First-principles data

Q: What does HSE06 (relaxed in HSE06) + transition-state theory with r²SCAN prefactors give for interstitial O in amorphous In-Ga oxide (In:Ga = 2:1) (mean over sites) (remark: a learned potential made the glass; not checked against measurements; it may sooner change its charge at some sites; a lower hop is often missed)?
A: The log10 of the lowest-barrier hop's rate per second (charge -2, the spare oxide ion moves on, at 100 °C) is 2.3, the log10 of the lowest-barrier hop's rate per second (charge -2, the spare oxide ion moves on, at 250 °C) is 5.4 and the log10 of the lowest-barrier hop's rate per second (charge -2, the spare oxide ion moves on, at 400 °C) is 7.1.